DFT results

At the PBE level, cubic BAs (F-43m, cubic) ((001) in-plane biaxial strain of -0.5%) shows a strain-induced change in total energy of 0.682 meV/atom and a mean in-plane stress σ∥ (positive = tensile) of -1.527 GPa.

According to PBEsol, PbSnSSe (P4/mmm, tetragonal) has a formation energy from the elements of -0.5 eV atom⁻¹.

According to PBE, Sc3CoBC3 (Cm, monoclinic) has an a-axis length of 13.00 Å, a b-axis length of 3.403 Å, a lattice parameter c of 4.435 Å, a volumetric mass density of 4.320 g cm⁻³, a ⟨dNN⟩ of 1.882 Å and a lattice parameter β (conventional cell) of 109.4 °.

At the PET-OMAD-S (machine-learned potential) level, ordered Ta0.5Nb0.5S1.5Se0.5 (P3m1, trigonal) (remark: doubtful: it includes the strain energy of another functional's geometry) shows a formation energy from the elements of -1.1 eV atom⁻¹.

According to PBEsol, Zr6PtGa2 (P-62m, hexagonal) has a mean atomic volume of 20 Å3/atom.

According to r²SCAN, AgCu2Ga (F-43m, cubic) (in the unit cell of AgCu2Al) has a DOS within ~0.2 eV of EF of 0.253 states/eV per atom and a ⟨vF⟩ of 12.82 10⁵ m/s.

According to PET-OMAD-S (machine-learned potential), LuCu2Li (Fm-3m, cubic) has a longitudinal acoustic velocity (polycrystalline average) of 3.100 km s⁻¹, a S-wave velocity of the polycrystalline material of 0.859 km s⁻¹ and a Debye temperature from elastic wave velocities of 115.1 K.

At the r²SCAN level, L12 NbRu3 (Pm-3m, cubic) shows an elastic stiffness coefficient c44 of 178.7 GPa, a ν_VRH of 0.296, a longitudinal acoustic velocity (polycrystalline average) of 6.410 km s⁻¹, a S-wave velocity of the polycrystalline material of 3.447 km s⁻¹ and a Debye temperature from elastic wave velocities of 469.4 K.